Calculated properties

reduced-density amorphous InGaZnO4 (ρ = 5.53 g cm⁻³), O atom (neighbours Ga at 1.82 Å (which has 4 O), In at 2.14 Å (4 O), In at 2.19 Å (6 O); 2.94 Å from the defect) at an O vacancy holding two H (charge 0; as two H on metals; the missing O was bonded to 2 In and 2 Zn; nearest metals In at 2.0 Å, Zn at 2.2 Å, In at 2.3 Å, Zn at 2.5 Å and Zn at 3.5 Å)
functional: LAK ΔSCF on r²SCAN geometries
remark: not checked against measurements; a learned potential made the glass
core-electron binding energy shift ΔCEBE of O 1s from the O mean in the defect-free film: -0.33 eV

quartz (silica) (P3221, trigonal), Hf–vacancy defect pair (Hf_Si–V_O), charge 0, atom: O with 1 Si at 1.61 Å and 1 Hf at 1.90 Å, 1.9 Å from the defect
functional: HSE06 ΔSCF on r²SCAN geometries
remark: such values missed their lab check
EB(O 1s) − EB(O 1s, perfect crystal): -0.74 eV